We ran r²SCAN on HSE06 geometries on the point defect Fe_Al in corundum (aluminum oxide) (charge +2, spin 3/2, about C3 symmetry, nucleus: O with 3 Al at 1.90 to 2.03 Å and 1 Fe at 1.91 Å, 1.91 Å from the atom with the most spin, mean of 3 alike) and found that its CQ(¹⁷O) is -5.11 MHz and its spin-up minus spin-down electron count in the atom's Voronoi cell is -0.009 electrons.
When the point defect V_In in IGZO (space group P2/m) (Ga and Zn ordered in rows, charge -2, spin 1/2, on the In site with 6 O at a mean 2.19 Å, about Cs symmetry, nucleus: O with 1 Zn at 2.02 Å and 2 In at 2.23 Å, with the most spin) is calculated with r²SCAN on HSE06 geometries, the CQ(¹⁷O) is -12.0 MHz and the spin-up minus spin-down electron count in the atom's Voronoi cell is 0.787 electrons.
We ran r²SCAN on HSE06 geometries on the N_O-V_Zn associate in wurtzite zinc oxide (charge +1, spin 1, about C1 symmetry, nucleus: O with 1 N at 1.24 Å, part of the defect, 1.24 Å from the atom with the most spin) and found that its CQ(¹⁷O) is -6.07 MHz and its spin-up minus spin-down electron count in the atom's Voronoi cell is 0.834 electrons.
We ran r²SCAN on HSE06 geometries on the point defect Na_i in alpha-quartz silica (charge 0, spin 1/2, about C1 symmetry, nucleus: O with 2 Si at 1.60 to 1.76 Å and 1 Na at 2.42 Å, 1.76 Å from the atom with the most spin) (remark: this charge is never the stable one) and found that its CQ(¹⁷O) is -3.82 MHz and its spin-up minus spin-down electron count in the atom's Voronoi cell is 0.131 electrons.
We ran r²SCAN on HSE06 geometries on the point defect Ni_Hf in baddeleyite-type hafnia (charge +1, spin 1/2, about C1 symmetry, nucleus: O with 1 Ni at 1.95 Å and 2 Hf at 2.37 to 2.40 Å, with the most spin) (remark: a lower, rearranged state exists; the ground state is unsure) and found that its CQ(¹⁷O) is -11.2 MHz and its spin-up minus spin-down electron count in the atom's Voronoi cell is 0.825 electrons.
When the point defect V_O in hafnium silicate (space group I41/amd) (charge +1, spin 1/2, about Cs symmetry, nucleus: O with 1 Si at 1.63 Å and 2 Hf at 2.14 to 2.22 Å, 3.47 Å from the atom with the most spin, mean of 2 alike) is calculated with r²SCAN on HSE06 geometries (remark: this charge is never the stable one), the CQ(¹⁷O) is -2.31 MHz and the spin-up minus spin-down electron count in the atom's Voronoi cell is 0.027 electrons.
When the point defect Fe_Zr in monoclinic zirconium dioxide (charge +1, spin 5/2, about C1 symmetry, nucleus: O with 1 Fe at 1.80 Å and 2 Zr at 2.17 to 2.21 Å, 1.8 Å from the atom with the most spin) is calculated with r²SCAN on HSE06 geometries, the CQ(¹⁷O) is -4.19 MHz and the spin-up minus spin-down electron count in the atom's Voronoi cell is 0.178 electrons.
We ran r²SCAN on HSE06 geometries on the Ge_In-N_O associate in c-indium(III) oxide (charge +1, spin 1/2, on the In site with 6 O at a mean 2.18 Å, about C1 symmetry, nucleus: O with 1 Ge at 1.98 Å and 3 In at 2.26 to 2.29 Å, 2.64 Å from the atom with the most spin) (remark: this charge is never the stable one) and found that its CQ(¹⁷O) is 3.40 MHz and its spin-up minus spin-down electron count in the atom's Voronoi cell is 0.073 electrons.
When O on N's site in beta-Si3N4 (space group P63/m) (charge -2, spin 1/2, on the N site with 3 Si at a mean 1.74 Å, about C1 symmetry, nucleus: O with 2 Si at 1.65 to 1.68 Å, part of the defect, 1.65 Å from the atom with the most spin) is calculated with r²SCAN on HSE06 geometries (remark: this charge is never the stable one), the CQ(¹⁷O) is -2.70 MHz and the spin-up minus spin-down electron count in the atom's Voronoi cell is 0.050 electrons.
When a vacancy of Sn in rutile SnO2 (space group P42/mnm) (charge -1, spin 1/2, about C1 symmetry, nucleus: O with 3 Sn at 2.05 to 2.09 Å, 2.57 Å from the atom with the most spin) is calculated with r²SCAN on HSE06 geometries (remark: the state is in doubt), the CQ(¹⁷O) is 6.26 MHz and the spin-up minus spin-down electron count in the atom's Voronoi cell is 0.040 electrons.
We ran PBEsol on HSE06 geometries on N on O's site next to N on O's site in beta-Ga2O3 (space group C2/m) (charge -1, spin 1/2, on the O site with 3 Ga at a mean 1.87 Å and the O site with 3 Ga at a mean 1.87 Å, about C2h symmetry, nucleus: O with 4 Ga at 1.88 to 2.15 Å, 2.88 Å from the atom with the most spin, mean of 4 alike) (remark: this charge is never the stable one; the sign means little, as η is near 1) and found that its CQ(¹⁷O) is -2.09 MHz.
We ran r²SCAN on HSE06 geometries on the point defect W_Ti in rutile titanium dioxide (space group P42/mnm) (charge +1, spin 1/2, about D2h symmetry, nucleus: O with 3 Ti at 1.94 to 1.97 Å, 4.62 Å from the atom with the most spin, mean of 4 alike) (remark: the sign means little, as η is near 1) and found that its CQ(¹⁷O) is 1.28 MHz.